r2SCAN + SOC gives negative charge carriers (e⁻) in Rb₆OBr₄ (R3̄c, no. 167) a Seebeck coefficient at 600 K (doping 1e+18 per cm³) of -463 μV/K, a Seebeck coefficient at 600 K (doping 1e+19 per cm³) of -268 μV/K and a Seebeck coefficient at 600 K (doping 1e+20 per cm³) of -103 μV/K. r2SCAN + SOC predicts that electrons in CdZnO2 (Pmn21) (remark: The undoped crystal's own electrons and holes change the coefficient by 10 μV/K or more up to 10¹⁸ per cm³ at 600 K and up to 10¹⁹ at 900 K, and the second set's often at heavier doping and lower temperature too. Those values hang on the gap, and on giving electrons and holes the same relaxation time. r2SCAN usually makes a gap too narrow. HSE06 gives these bands a gap of 1.47 eV) has a Seebeck coefficient at 600 K (doping 1e+18 per cm³) of -249 μV/K, a Seebeck coefficient at 600 K (doping 1e+19 per cm³) of -138 μV/K and a Seebeck coefficient at 600 K (doping 1e+20 per cm³) of -52 μV/K. HSE06 + SOC gives electrons in HfTiS4 (C2/m) a Seebeck coefficient at 600 K (doping 1e+18 per cm³) of -693 μV/K, a Seebeck coefficient at 600 K (doping 1e+19 per cm³) of -495 μV/K, a Seebeck coefficient at 600 K (doping 1e+20 per cm³) of -302 μV/K and a Seebeck coefficient at 600 K (doping 1e+21 per cm³) of -135 μV/K. r2SCAN + SOC gives negative charge carriers (e⁻) in AuSbO₃ (C2/m, no. 12) (remark: The undoped crystal's own electrons and holes change the coefficient by 10 μV/K or more up to 10²⁰ per cm³ at 300 K, up to 10²⁰ at 600 K and up to 10²⁰ at 900 K, and the second set's often at heavier doping and lower temperature too. Those values hang on the overlap, and on giving electrons and holes the same relaxation time. r2SCAN can close a real gap. HSE06 gives these bands a gap of 0.44 eV) a Seebeck coefficient at 600 K (doping 1e+18 per cm³) of -26 μV/K, a Seebeck coefficient at 600 K (doping 1e+19 per cm³) of -31 μV/K, a Seebeck coefficient at 600 K (doping 1e+20 per cm³) of -68 μV/K and a Seebeck coefficient at 600 K (doping 1e+21 per cm³) of -33 μV/K. r2SCAN + SOC gives negative charge carriers (e⁻) in Sc₂GeS₄ (Pnma, no. 62) a Seebeck coefficient at 600 K (doping 1e+18 per cm³) of -655 μV/K, a Seebeck coefficient at 600 K (doping 1e+19 per cm³) of -457 μV/K, a Seebeck coefficient at 600 K (doping 1e+20 per cm³) of -266 μV/K and a Seebeck coefficient at 600 K (doping 1e+21 per cm³) of -104 μV/K. HSE06 + SOC gives p-type carriers in BeMgTe₂ (P4̄m2, no. 115) a Seebeck coefficient at 600 K (doping 1e+18 per cm³) of 547 μV/K, a Seebeck coefficient at 600 K (doping 1e+19 per cm³) of 354 μV/K, a Seebeck coefficient at 600 K (doping 1e+20 per cm³) of 194 μV/K and a Seebeck coefficient at 600 K (doping 1e+21 per cm³) of 80 μV/K. HSE06 + SOC gives negative charge carriers (e⁻) in TaY₃O₇ (P1̄, no. 2) a Seebeck coefficient at 600 K (doping 1e+18 per cm³) of -704 μV/K, a Seebeck coefficient at 600 K (doping 1e+19 per cm³) of -505 μV/K, a Seebeck coefficient at 600 K (doping 1e+20 per cm³) of -307 μV/K and a Seebeck coefficient at 600 K (doping 1e+21 per cm³) of -118 μV/K. HSE06 + SOC gives p-type carriers in In₂Te₅(I) (Cc, no. 9) a Seebeck coefficient at 600 K (doping 1e+18 per cm³) of 640 μV/K, a Seebeck coefficient at 600 K (doping 1e+19 per cm³) of 442 μV/K, a Seebeck coefficient at 600 K (doping 1e+20 per cm³) of 249 μV/K and a Seebeck coefficient at 600 K (doping 1e+21 per cm³) of 81 μV/K.